Simulation summary

Crystal  Symmetry  Theory  Result
TlInF6  R-3, #148  r2SCAN  electron effective mass 0.55 m0
KCdPO4  Cc, #9  r2SCAN  density 3.66 g cm⁻³; decomposition energy (negative if stable) 21 meV/atom; atomisation energy per atom 4.57 eV atom⁻¹